* Cu4Ni in C2/m: LDA density of states within about 0.2 eV of the Fermi energy 0.405 states/eV per atom